Within LAK, Zr4Al3 (space group P6/mmm) (remark: not checked against measurements) is found to have a product ρλ of resistivity and mean free path (constant mean free path, along a) of 24.1 ×10⁻¹⁶ Ω m², a product ρλ of resistivity and mean free path (constant mean free path, along c) of 12.6 ×10⁻¹⁶ Ω m² and a product ρλ of resistivity and mean free path (constant mean free path, averaged over directions) of 18.5 ×10⁻¹⁶ Ω m².
Within ωB97M-V//ωB97X-D3(BJ), gaseous MoClBr3 (name: tribromochloromolybdenum) is found to have a Mo 4d share of the orbital emptied by vertical ionization of 58 %, a Br 4p share of the orbital emptied by vertical ionization of 31 %, a Cl 3p share of the orbital emptied by vertical ionization of 8 % and a root-mean-square radius of the orbital emptied by vertical ionization of 1.8 Å.